The reaction Si-Si + H2O → Si-OH + H-Si of one molecule with one Si-Si bond in hydrogenated amorphous silicon carbide (SiC:H) with 42% H (modelled as Si40C44H60) (at one 2.4 Å bond picked for a low transition state, with the attacked Si bonded to 3 C and 1 Si, and the leaving Si to 3 C and 1 Si at angles of 96°, 101° and 118° to the bond) was studied in r²SCAN+rVV10 (remark: barely checked against measurements; the glass is a bond-switching model; other bonds change too; probably about 0.2 eV too low, to judge by coupled cluster on molecules), where its energy of the transition state with respect to the separated reactants (free molecule and glass) equals 1.27 eV and its activation energy E_a from the lowest-energy pre-reaction state at the bond equals 1.70 eV.
Within r²SCAN-D4//ωB97X-D3(BJ), the gas-phase reaction e + V(CF₃)Cl₃ → CF₃⁺ + VCl₃ + 2e (remark: not checked against measurements) is found to have a thermodynamic energy threshold E_thr at 0 K of 10.93 eV.